Simulation summary

The (111) surface of InVO4 (P-1) was studied in r²SCAN, where its surface energy equals 0.81 J/m2.
Within r²SCAN+rVV10, PtSi₃P₂ (#1) is found to have a volume of 17.0 Å³/atom.